The reaction O-H* + AlCl3 → O-AlCl2* + HCl (first ligand exchange) on amorphous SiO2 with 4.1 OH groups per square nanometer (periodic surface cell, 1.45 nm²) was studied in RPBE//r2SCAN+rVV10 (remark: r2SCAN+rVV10 missed its lab check on barriers; a lower path may exist; one patch of a glass that a learned potential made), where its activation barrier relative to the adsorbed state equals 0.80 eV, its E_TS − E(separated reactants) equals -0.08 eV, its reverse barrier height with respect to the products in their adsorbed state equals 0.13 eV and its effective energy barrier including the desorption step (largest climb from any state to any later state) equals 0.80 eV.